Computed values

We ran DFT (PBEsol) on Y4Sb2Te3 in P-43m and found that its atomic volume is 38.4 Å³/atom.
When InGaAlSb₃ (indium gallium aluminum antimonide) in Cm (ordered Cm structure with 57% unlike-atom pairs) is calculated with r2SCAN meta-GGA, the atomic volume is 31.1 Å³/atom.
We ran PET-OMat-S (machine-learned potential) on Nb₂MoO₆ (niobium molybdenum oxide) in P4₂/mnm (uniaxially strained by -1.5% along [001]) (remark: doubtful: it relaxed to a cell whose proportions differ from the given one's by over 8%) and found that its atomic volume is 12.4 Å³/atom.
We ran PBE+D3(BJ) on AgBrIK in R3m and found that its atomic volume is 31.8 Å³/atom.
When Sc2InGa2N5 in R-3m (+0.75% biaxial strain in the (0001) plane) is calculated with DFT (PBE), the atomic volume is 11.2 Å³/atom.
We ran MACE-MPA-0+D3(BJ) (machine-learned potential) on MgZn₅O₆ (magnesium zinc oxide) in P3m1 (+0.8% (10-10) biaxial strain) and found that its atomic volume is 12.2 Å³/atom.
When Mn2PdZn in P4/mmm (+1.2% biaxial strain in the (001) plane) is calculated with PET-OMat-S (machine-learned potential) (remark: not the ground state), the atomic volume is 14.8 Å³/atom.
When Ta₂NbN₃ (tantalum niobium nitride) in Cm (-2.4% (001) biaxial strain) is calculated with DFT (PBE), the atomic volume is 10.6 Å³/atom.